Crystal & Space group & System & Theory & Result \\
\hline
Al$_{2}$GaSb$_{2}$As & Imm2 & (100) face, 10.7 Å thin film & PBE+D3 & ionization potential 4.77 eV \\
Pd2SeTe & P-6m2 & (11-20) surface, 6.1 Å film & DFT-PBE & surface energy 0.45 J/m² \\